bismuth oxide iodide (BiOI), sheet, +1.5% equibiaxial in-plane strain by r2SCAN meta-GGA -> average electron effective mass 0.19 m_e
B6P5As [No. 8], [001]–[010] shear strain: +2.25% by GFN1-xTB (tight binding) -> average electron effective mass 0.49 m_e
MgPbZnSe3 [P63mc], at 6 GPa by DFT-LDA -> average electron effective mass 0.49 m_e
Pb2Sn2HgS5 [Cm], +1.5% biaxial strain in the (001) plane by HSE06 hybrid DFT -> average electron effective mass 0.32 m_e
InAlN2 [No. 29] by GLLB-SC -> average electron effective mass 0.22 m_e
BeZrIrAl [No. 216] by r2SCAN meta-GGA -> average electron effective mass 1.31 m_e
Na2BePbP2 [P3m1] by N12 -> average electron effective mass 0.44 m_e
Mg8SSe7 [No. 156], ε_biax = -1.5% in the (0001) plane by r2SCAN meta-GGA -> average electron effective mass 0.23 m_e
KLaHfTiO6 [No. 216] by TASK (remark: doubtful) -> average electron effective mass 0.75 m_e
Mg2CdZnS4 [Cm] by GGA-PBEsol -> average electron effective mass 0.19 m_e
C10H4Br4N2 [Cc], at 4 GPa by r2SCAN+D3(BJ) -> average electron effective mass 2.23 m_e
Cs2LiRhF6 [Fm-3m] by DFT-LDA -> average electron effective mass 2.50 m_e
PbCd2ZnSe4 [No. 1] by r2SCAN meta-GGA -> average electron effective mass 0.41 m_e
In2GaAl2N5 [I-4m2] by GGA-PBEsol -> average electron effective mass 0.15 m_e
Sr2AuAsO6 [No. 12], ε_biax = +1.5% in the (010) plane by GGA-PBEsol -> average electron effective mass 3.70 m_e
Ag3AsS4 [Pmn21] by TASK -> average electron effective mass 0.27 m_e
chalcopyrite CuBSe2 by r2SCAN meta-GGA -> average electron effective mass 0.42 m_e
C4Br2F6Te [No. 15] by r2SCAN+D4 (remark: doubtful) -> average electron effective mass 3.50 m_e
Be2Mg3Se2Te3 [No. 160], ε_biax = +1% in the (0001) plane by r2SCAN meta-GGA -> average electron effective mass 0.26 m_e
C4H5N3O2 [No. 1], under an applied pressure of 2 GPa by rVV10 (remark: doubtful: it relaxed to a cell whose proportions differ from the given one's by over 8%) -> average electron effective mass 2.86 m_e
Nb2MoO8 [No. 35] by GGA-PBEsol -> average electron effective mass 1.24 m_e
WMo2Se6 [P-6m2], -1.5% biaxial strain in the (0001) plane by GFN1-xTB (tight binding) (remark: doubtful: it relaxed to a cell whose proportions differ from the given one's by over 8%) -> average electron effective mass 0.84 m_e
Mo2O2ICl7 [P1], +1.5% biaxial strain in the (100) plane by rev-vdW-DF2 -> average electron effective mass 1.38 m_e
K2MgBr2Cl2 [No. 139] by r2SCAN+SOC -> average electron effective mass 0.38 m_e
Ca4SbBr5 [No. 12], uniaxially strained by -1.5% along [010] by HISS -> average electron effective mass 0.45 m_e
C14H24Pb2 [C2/m] by rVV10 -> average electron effective mass 1.00 m_e
SrCaIn2Al2Te8 [No. 89] by mBJ -> average electron effective mass 0.25 m_e
Mo3S4Se2 [No. 8] by r2SCAN+D3(BJ) (remark: doubtful) -> average electron effective mass 0.65 m_e
AgAl3P2Se2 [No. 115] by HSE06 hybrid DFT -> average electron effective mass 0.39 m_e
Cu4CdHgCl8 [No. 38], cell parameters taken from Cu4CdHgBr8 by GGA-PBEsol (remark: doubtful: the gap is so narrow that the bands may be inverted) -> average electron effective mass 0.21 m_e
In3Al3P4As2 [No. 156], ε_biax = +1% in the (0001) plane by AM05 -> average electron effective mass 0.09 m_e
ilmenite cadmium metastannate, uniaxially strained by -1.2% along [1-100] by HSE06 hybrid DFT -> average electron effective mass 0.22 m_e